[PBEsol] FeCo5Al4 (space group #123), external pressure of 5 GPa (remark: doubtful): refractive index at 589 nm = 2.808, extinction coefficient at 589 nm = 3.358
[PBEsol] ordered Hf0.5Zr0.5O2 (space group #88): volume = 10.9 Å³ per atom
[MACE-MPA-0 (machine-learned potential)] AgAuPbO2 (space group #15): volume = 18.6 Å³ per atom
[PBEsol] MnCo3Al2 (space group #164), uniaxial strain ∥ [0001]: -1.5%: volume = 11.1 Å³ per atom
[HSE06] GeBi2Se2Te2 (space group #166), external pressure of 4 GPa: calculated band gap = 0.00 eV
[r2SCAN] WTaSiGe3 (space group #5), at the lattice parameters of WHfSiGe3: mean distance to the nearest neighbour = 2.584 Å, mean distance from the Ta site to its 14 nearest neighbours = 2.965 Å
[PBEsol] ScFe2Ga4 (space group I4/mmm), at 8 GPa: volume = 13.3 Å³ per atom
[MVS] ZrNb2CrC4 (space group R3m): density of states within about 0.2 eV of the Fermi level = 0.282 states/eV per atom, spin polarisation near the Fermi level = 15.43 %, largest spin moment on one atom = 2.513 μB
[HSEsol] C10H8Cl2CuI2N2 (space group #2), uniaxial strain ∥ [100]: +1%: net magnetic moment = 0.04 μB per atom
[PBEsol] Zr4Ir2Co (space group #166): density of states within about 0.2 eV of the Fermi level = 0.733 states/eV per atom, spin polarisation near the Fermi level = 20.54 %, largest spin moment on one atom = 0.935 μB
[AM05] Mo6IrRh (space group #200): formation energy = -0.06 eV per atom
[rev-vdW-DF2] Mo3Ti2Se7Te3 (space group P3m1): formation energy = -0.60 eV per atom
[HSE06] NiCo2TiO6 (space group #146) (remark: doubtful): mean electron effective mass = 1.73 electron masses
[PBEsol+DMFT] 2H-SrNiO3: calculated band gap = 1.99 eV
[PET-OMat-S (machine-learned potential)] In3Al2GaN5As (space group #8): formation energy = -0.24 eV per atom
[SevenNet-0 (machine-learned potential)] RbLi2InF6 (space group R-3): bulk modulus = 28 GPa